Within DFT-LDA, cubic Cs₄Cl₃F in No. 221 (remark: doubtful: the cell and its end members may not have kept one structure) is found to have an energy relative to the composition-weighted average of CsF and CsCl in their Fm-3m forms of 73.32 meV atom⁻¹.